B$_{4}$P$_{3}$Bi (space group Amm2)
functional: SevenNet-l3i5 (machine-learned potential)
volume: 14 A^3/atom

Y4AsSb2Se (space group Imma), Imma order with 62% unlike pairs
functional: LDA
remark: doubtful: it includes the strain energy of another functional's geometry
heat of formation: -1.5 eV per atom

ordered IrSnSe$_{0.5}$S$_{0.5}$ (space group Pc), -1.2% biaxial strain in the (010) plane
functional: HSE06
remark: doubtful
reciprocal of the direction-averaged inverse hole effective mass: 0.331 m_e

CoGeF4 (space group C2/c), at 3 GPa
functional: HISS
computed E$_{g}$: 5.5 eV

V4CoSe8 (space group C2/m)
functional: HSE06
DOS near E$_{F}$ (about ±0.4 eV): 0.178 states/eV per atom
near-E$_{F}$ spin polarization: 87.65 %
largest on-site spin moment: 1.741 μ_B

Fe-Pd-Ni compound FePd$_{6}$Ni$_{2}$ (space group Fmmm)
functional: EAM (force field)
volume: 14 A^3/atom

Fe-Ga-Al compound FeGaAl (space group I4mm)
functional: HSE06
computed lowest direct band-gap energy E$_{dir}$: 1.502 eV

zirconium copper phosphide (Zr$_{6}$CuP$_{2}$) (space group P-62m)
functional: PET-MAD-S 1.6 (machine-learned potential)
C$_{44}$: 78.16 GPa
polycrystalline Poisson's ratio ν (Hill average): 0.281
v$_{L}$ (polycrystal): 5.676 km/s
v$_{t}$ (polycrystal): 3.134 km/s
θ$_{D}$ from the mean sound velocity: 390.2 K

InGaPSb (space group P2221), on the lattice of InAlPSb
functional: PET-MAD-S 1.6 (machine-learned potential)
bulk modulus K: 54 GPa

bismuth lead oxide (Bi$_{2}$PbO$_{5}$) (space group Cmc2$_{1}$)
functional: GGA-PBEsol
volume: 15 A^3/atom

CsMg3CdSb3 (space group Pmm2)
functional: MACE-MPA-0 (machine-learned potential)
bulk modulus K: 24 GPa

PuCo2 (space group Fd-3m)
functional: GGA-PBEsol
remark: doubtful
magnetic moment per atom: 1.1 μ_B/atom

ordered Zr$_{0.5}$Ti$_{1.5}$CoNiGe$_{2}$ (space group Pm), at 4.5 GPa
functional: r2SCAN+rVV10
computed E$_{g}$: 0.0 eV

Hf-Mn-Co compound Hf$_{2}$MnCo$_{3}$ (space group R-3m)
functional: LDA
C$_{13}$: 160.0 GPa
C$_{33}$: 393.9 GPa
C$_{44}$: 79.39 GPa
largest on-site spin moment: 1.442 μ_B
MAE (positive for easy axis): -0.200 meV/atom
uniaxial magnetocrystalline anisotropy constant K$_{u}$ (positive for easy axis): -2.516 MJ/m³

SrCaNi8Sn4 (space group I422)
functional: MS-B86bl
DOS near E$_{F}$ (about ±0.4 eV): 0.720 states/eV per atom

manganese nickel phosphide (MnNiP) (space group P4/nmm)
functional: HSE06
computed E$_{g}$: 0.0 eV

HgZn3SSe3 (space group Cm), +2.4% biaxial strain in the (001) plane
functional: HSE06
computed lowest direct band-gap energy E$_{dir}$: 1.571 eV

palladium platinum selenide (PdPt$_{3}$Se$_{8}$) (space group R-3)
functional: v2-sregTM
DOS near E$_{F}$ (about ±0.4 eV): 0.630 states/eV per atom

C$_{4}$H$_{6}$I$_{2}$N$_{2}$Zn (space group Cmcm), at 2 GPa
functional: LDA
remark: doubtful
reciprocal of the direction-averaged inverse hole effective mass: 0.822 m_e

Cr-Mn compound Cr$_{3}$Mn (space group Cmcm)
functional: r²SCAN
DOS near E$_{F}$ (about ±0.2 eV): 1.085 states/eV per atom

strontium cobalt nickel fluoride (SrCo$_{2}$NiF$_{8}$) (space group P2/m)
functional: GGA-PBEsol
remark: not the ground state
θ$_{D}$ from the mean sound velocity: 349.5 K

uranium arsenide (UAs$_{2}$) (space group Pnma)
functional: AM05
magnetic moment per atom: 0.6 μ_B/atom

Cu$_{4}$CdSi$_{2}$S$_{7}$ (space group C2)
functional: HSE06
volume: 19 A^3/atom

barium uranium cobalt oxide (Ba$_{2}$UCoO$_{6}$) (space group Fm-3m)
functional: HSE06
remark: doubtful
DOS near E$_{F}$ (about ±0.2 eV): 0.469 states/eV per atom
near-E$_{F}$ spin polarization: -100 %